Computed values

* MgZnO2 [P-3m1, trigonal], pressure: 20 GPa: HSE06+BSE n(589 nm) with excitonic effects 1.897
* akimotoite (MgSiO3) [R-3, rhombohedral], [11-20], [0001] shear strain component = +4.5%: HSE06+BSE n(589 nm) with excitonic effects 1.790 [measured: unstrained MgSiO3 (enstatite): refractive index 1.65 (approximate average index)]